Computed values

formula; symmetry; case; method; remark; result
Fe2MoSi; I4/mmm; -; optPBE-vdW; -; net magnetization 0.4 μB/atom
CaHe2SnF6; Fm-3m; -; GGA-PBEsol; doubtful; harmonic average of the effective mass of holes over crystal directions 4.226 m₀
Ag4PdCa; F-43m; -; PET-OMAD-S (machine-learned potential); -; atomic volume 19 A^3/atom
Ga2CuAsS2; I-4m2; -; r2SCAN+D3(BJ)+SOC; -; enthalpy of formation -0.6 eV per atom
ZnAuNiY; R3m; (0001) biaxial strain, ε_∥ = +2.25%, ε_⊥ = 0; MS-PBEl; -; "electronic DOS in a window of about ±0.2 eV centered on the Fermi energy 0.574 states/eV per atom; Fermi velocity averaged over the Fermi surface 5.518 10⁵ m/s; strain-induced change in total energy 13.48 meV per atom; mean biaxial stress (tension positive) 4.736 GPa"
Ni4SrO8; R-3m; -; HSE; -; calculated energy gap 1.5 eV
BeO; P42/mnm; -; PBEsol on HSE06 bands+SOC; -; "μ_n (directional avg., T = 300 K) 440.5 cm²/Vs; μ_n (⊥ c, T = 300 K) 415.1 cm²/Vs; electron mobility parallel to c at 300 K 491.2 cm²/Vs"
RuW2Ta3; P4/mmm; -; SOGGA11; -; electronic DOS in a window of about ±0.2 eV centered on the Fermi energy 0.544 states/eV per atom
Mg4PbSeTe4; I4/mmm; at 4 GPa; r²SCAN; -; "lattice parameter a 4.151 Å; c lattice constant 29.27 Å; ρ 5.887 g/cc; average distance from each atom to its closest neighbor 2.860 Å"
AlKRb2F6; P-3m1; -; GGA-PBEsol; -; total (electronic + ionic) dielectric constant 5
ScSbSe; I4/mmm; -; r²SCAN; -; atomic volume 23 A^3/atom
MoNb2Ta; Immm; -; AM05; -; "electronic DOS in a window of about ±0.2 eV centered on the Fermi energy 0.946 states/eV per atom; Fermi velocity averaged over the Fermi surface 4.739 10⁵ m/s"
Mg2AsPSe6; R3; -; HSE06+D3; -; "highest Γ-point phonon frequency of the simulation cell 461.6 cm⁻¹; excess enthalpy over a mechanical mixture of R-3 MgPSe3 and R-3 MgAsSe3 3.619 meV per atom"
AlGa4N4As; I-4m2; -; GGA-PBEsol; -; atomic volume 13 A^3/atom
CdCu2SiSeTe3; Cm; -; r2SCAN+SOC; doubtful; m_e* 0.09 m₀
CoB; Cmcm; -; LDA (VWN); -; "electronic DOS in a window of about ±0.2 eV centered on the Fermi energy 0.354 states/eV per atom; Fermi velocity averaged over the Fermi surface 3.193 10⁵ m/s"